crystal, symmetry, system, method, remark, result
SrPtAl6, P4/mmm, "neutral Pt-on-Al antisite (5-fold site), 32-atom cell", PBEsol, -, density of electronic states g(E) within roughly 0.4 eV on either side of the Fermi level 0.327 states/eV per atom
A15 IrNb3, -, "Sb substituting for Ir, substitution level 1/8", r2SCAN+SOC, -, density of electronic states g(E) within roughly 0.4 eV on either side of the Fermi level 0.728 states/eV per atom
MnNa2S4Ti, "P2/m, No. 10", "Cu substituting for Mn, substitution level 1/4", PBEsol, -, density of electronic states g(E) within roughly 0.4 eV on either side of the Fermi level 0.405 states/eV per atom; spin polarization ratio near the Fermi energy 8.71 %; net magnetic moment of the simulation cell (spin only) 4.507 μ_B; highest spin moment of any atom 3.783 μ_B
Pd3Te8, "R-3, No. 148", -, r2SCAN+SOC, -, density of electronic states g(E) within roughly 0.4 eV on either side of the Fermi level 0.506 states/eV per atom
Ba3O9Sb2Y, "P-3m1, No. 164", "neutral Ba monovacancy (site 1 of 2), simulation box of 30 atoms", HSEsol, -, density of electronic states g(E) within roughly 0.4 eV on either side of the Fermi level 0.000 states/eV per atom
ditantalum silicide (Ta2Si), "Pnma, No. 62", "neutral Ta monovacancy (9-fold site), simulation box of 24 atoms", HSE06, -, density of electronic states g(E) within roughly 0.4 eV on either side of the Fermi level 0.298 states/eV per atom
Sc5RuPd4, P4/mmm, "neutral Pd vacancy (site 2 of 2), 40-atom cell", OFR2, -, density of electronic states g(E) within roughly 0.4 eV on either side of the Fermi level 0.607 states/eV per atom
RhRu5Ta2, "Amm2, No. 38", -, SOGGA, -, "density of electronic states g(E) within roughly 0.4 eV on either side of the Fermi level 1.068 states/eV per atom; E_mix (ref. TaRh3 and TaRu3, both P63/mmc) -0.550 meV/atom"
GaMg2, "R32, No. 155", "neutral Mg monovacancy (next to 4 Ga and 8 Mg), simulation box of 24 atoms", LDA, -, density of electronic states g(E) within roughly 0.4 eV on either side of the Fermi level 0.363 states/eV per atom
FeMn3Si4, "R3, No. 146", "neutral Fe monovacancy, simulation box of 32 atoms", r2SCAN, -, density of electronic states g(E) within roughly 0.4 eV on either side of the Fermi level 0.429 states/eV per atom; spin polarization ratio near the Fermi energy -40.07 %; net magnetic moment of the simulation cell (spin only) 26.86 μ_B; highest spin moment of any atom 2.441 μ_B
A15 SnV3, -, "Ag substituting for vanadium, substitution level 1/24", PBEsol, -, density of electronic states g(E) within roughly 0.4 eV on either side of the Fermi level 1.115 states/eV per atom
Mo2NNb2O9, "Imma, No. 74", far configuration, MS-B86bl, -, density of electronic states g(E) within roughly 0.4 eV on either side of the Fermi level 0.167 states/eV per atom
SSe3TaW, "P-3m1, No. 164", -, MS-PBEl, -, density of electronic states g(E) within roughly 0.4 eV on either side of the Fermi level 0.328 states/eV per atom
IrPtGe, F-43m, "Pd substituting for Pt, 1 in 8", vdW-DF-cx, -, density of electronic states g(E) within roughly 0.4 eV on either side of the Fermi level 0.347 states/eV per atom
Ga2HfPd4Sc, "P-6m2, No. 187", "Zr substituting for Hf, substitution level 1/4", r2SCAN, -, density of electronic states g(E) within roughly 0.4 eV on either side of the Fermi level 0.516 states/eV per atom
NbV2Cr, C2/m, -, r2SCAN, -, "density of electronic states g(E) within roughly 0.4 eV on either side of the Fermi level 1.106 states/eV per atom; polycrystalline shear modulus in the Voigt-Reuss-Hill approximation 46.51 GPa; VRH Young's modulus 129.5 GPa; E_mix (ref. V3Cr and Nb3Cr, both Immm) 33.33 meV/atom; Poisson's ratio from the Hill-averaged bulk and shear moduli 0.392; polycrystalline P-wave velocity 5.983 km s⁻¹"
LuRh2 Laves phase, -, -, PBEsol, -, density of electronic states g(E) within roughly 0.4 eV on either side of the Fermi level 0.719 states/eV per atom
Mo2Ir3Co3, P-6m2, -, r2SCAN+rVV10, -, density of electronic states g(E) within roughly 0.4 eV on either side of the Fermi level 0.608 states/eV per atom; spin polarization ratio near the Fermi energy -9.58 %; highest spin moment of any atom 1.478 μ_B
SrRhCoSi2, I-4m2, -, rVV10, -, density of electronic states g(E) within roughly 0.4 eV on either side of the Fermi level 0.452 states/eV per atom
LaSbTeY, "R3m, No. 160", -, HSE06, -, density of electronic states g(E) within roughly 0.4 eV on either side of the Fermi level 0.369 states/eV per atom
IrSnZr, "P-62c, No. 190", "Cd substituting for Sn, substitution level 1/12", r2SCAN, -, density of electronic states g(E) within roughly 0.4 eV on either side of the Fermi level 0.378 states/eV per atom
AgBa4Rh2, "I-42d, No. 122", -, r2SCAN+D3(BJ)+SOC, -, density of electronic states g(E) within roughly 0.4 eV on either side of the Fermi level 0.485 states/eV per atom
MnSi2Zr6, "P31m, No. 157", "neutral Mn interstitial, simulation box of 27 atoms", LDA, -, density of electronic states g(E) within roughly 0.4 eV on either side of the Fermi level 0.961 states/eV per atom
CaIr4Si4Zr, "P4/mmm, No. 123", -, PBEsol, -, density of electronic states g(E) within roughly 0.4 eV on either side of the Fermi level 0.308 states/eV per atom
Si3Y5, "I4/mcm, No. 140", "neutral N at an interstitial site, simulation box of 32 atoms", vdW-DF-C09, -, density of electronic states g(E) within roughly 0.4 eV on either side of the Fermi level 0.980 states/eV per atom
Nb2VWC3, R3m, "neutral C vacancy (site 3 of 3), 28-atom cell", r2SCAN, -, density of electronic states g(E) within roughly 0.4 eV on either side of the Fermi level 0.566 states/eV per atom
MgNi4Sc, "F-43m, No. 216", -, HISS, -, density of electronic states g(E) within roughly 0.4 eV on either side of the Fermi level 0.423 states/eV per atom
Co2ZrSi2, I4/mmm, "Cd substituting for Co, 10% Cd", PBEsol, -, density of electronic states g(E) within roughly 0.4 eV on either side of the Fermi level 0.622 states/eV per atom
Ni5V3, "Pbam, No. 55", "Fe substituting for vanadium (next to 8 Ni and 4 V), substitution level 1/12", BEEF-vdW, "doubtful: the average over energy may be far from the value at the Fermi level itself, and can even change the other way", density of electronic states g(E) within roughly 0.4 eV on either side of the Fermi level 1.030 states/eV per atom
Pd3Nb6S16Br2, P1, far pair, OFR2, -, density of electronic states g(E) within roughly 0.4 eV on either side of the Fermi level 0.226 states/eV per atom
AlCMo2, "R3m, No. 160", "Nb substituting for Mo (site 2 of 2), substitution level 1/14", r2SCAN, -, density of electronic states g(E) within roughly 0.4 eV on either side of the Fermi level 0.544 states/eV per atom
In3Pd2, "P-3m1, No. 164", "Pb substituting for In (6-fold site), Pb doping level: 3.7%", r2SCAN+SOC, -, density of electronic states g(E) within roughly 0.4 eV on either side of the Fermi level 0.266 states/eV per atom